In4Rh6TiHf (Amm2, orthorhombic) by DFT (PBEsol) → formation energy -0.63 eV/atom